First-principles data

We ran GGA-PBE on ScGa2AlO6 (R3, No. 146) (uniaxially strained by +1% along [11-20]) and found that its cell parameter a is 5.091 Å, its c-axis lattice parameter is 13.56 Å, its crystal density is 5.000 g/cc, its ⟨d_NN⟩ is 1.942 Å, its smallest first-neighbour distance of oxygen is 1.903 Å and its d_max from O to its first coordination shell is 2.211 Å.